r2SCAN predicts that a Ga atom (bonded to 5 O; to 4 O without the defect; 3.81 Å from the defect) at an O vacancy holding one H (charge -1; as H on metal; the missing O was bonded to 3 Ga; nearest metals Ga at 1.7 Å, Ga at 1.9 Å, Ga at 2.3 Å, Ga at 3.4 Å and Ga at 3.6 Å) in non-crystalline Ga₂O₃ (remark: not checked against measurements; a learned potential made the glass; metals trap two of the electrons, and in HSE06 such forms are almost never as stable as charge +1; without the cell's charged background, about 0.2 eV higher per unit of positive charge; with the core hole its sign may differ) has an initial-state chemical shift of the Ga 1s binding energy from its mean in the defect-free film of 0.25 eV and a ΔE_B(Ga 1s, initial state) with respect to the same site in the defect-free cell of 0.01 eV. r2SCAN gives a hydroxyl's O at interstitial H (charge +1) in amorphous InGaZnO4 (cooled at 270 K/ps) (remark: such values missed their lab check; a learned potential made the glass; some sites include a lasting rearrangement of the glass) a size of the quadrupole coupling C_Q of ¹⁷O (mean over the 6 sites where it's bonded to 1 In, 1 Ga and 1 Zn) of 5.12 MHz and an average absolute ¹⁷O quadrupole coupling constant C_Q for the 5 sites where O is bonded to 1 In and 2 Zn of 5.34 MHz. PBE0-D3(BJ) predicts that the gas-phase reaction BH2(NCO) → BH + HNCO (remark: not checked against measurements) has a ΔrH(298 K) of 480.9 kJ/mol and a ΔS(298 K, 1 bar) for the reaction of 129 J/(mol K). PBEsol ΔSCF on r²SCAN geometries gives gallium-site copper (Cu(Ga)) in CuAu-I ordered InGaAs₂ (In and Ga in alternate (001) planes (the real alloy is mostly random), charge -2, atom: In with 4 As at 2.59 to 2.65 Å, 4.1 Å from the defect) (remark: such values missed their lab check, which had only other elements; one k-point can split like atoms by about 0.3 eV) an In 3d XPS chemical shift relative to the defect-free host of -0.48 eV.